Formula	System	Method	Remark	Mean phonon-defect scattering rate at 2 THz (mass perturbation only) [ns⁻¹]	Mean phonon-defect scattering rate at 3 THz (mass perturbation only) [ns⁻¹]	Mean phonon-defect scattering rate at 4 THz (mass perturbation only) [ns⁻¹]	Mean phonon-defect scattering rate at 6 THz (mass perturbation only) [ns⁻¹]	Mean phonon-defect scattering rate at 8 THz (mass perturbation only) [ns⁻¹]	Mean phonon-defect scattering rate at 12 THz (mass perturbation only) [ns⁻¹]
zinc-blende SiC	K_Si, charge +1, 2 unpaired electrons, no free-carrier scattering, 1e20 defects/cm³	PBEsol (partly with r²SCAN force constants) + T-matrix and Boltzmann transport	the same calculation in r2SCAN missed its lab check on dopants that give free carriers; leaves out scattering by the defect's spin or reorientation	0.012	0.070	0.27	2.4	16	15